Formula & Functional & Remark & Result \\
\hline
Sc$_{5}$Si$_{3}$ (10-10)/GdScO$_{3}$ (001) interface & r²SCAN+rVV10 with HSE06 band edges & this method failed a lab check: a barrier's change between two metals on one substrate; 4f levels left out & electron injection barrier 2.27 eV; hole injection barrier 4.01 eV \\
monolayer Bi$_{2}$Se$_{3}$ stacked on monolayer MgPSe$_{3}$ & r²SCAN+rVV10 & - & interfacial binding energy (E$_{b}$) 12.6 meV/Å²; interlayer spacing 3.50 Å; interface dipole Δ 0.0861 eV \\